Calculated properties

crystal, symmetry, system, method, remark, net magnetic moment μ [Bohr magnetons per atom]
trigonal Cl6 In1 Ni1 Rb1, "P312, trigonal", "(11-20) slab, 12.7 Å film", r²SCAN+rVV10, -, 0.22
V2FePt3, Cmmm, "(010) surface, 22.6 Å film", r2SCAN, not the ground state; doubtful, 0.64
trigonal Br1 Cr1 Se1, "P3m1, trigonal", "atomically thin sheet, 2 layers", HSEsol, -, 1.00
trigonal Co5 Fe1, "P-3m1, trigonal", "(10-10) slab, 13.6 Å film", HSE12s, "doubtful: the cells may differ in a second way, such as a distortion that only some of them made, so their differences needn't come from the stated change", 2.20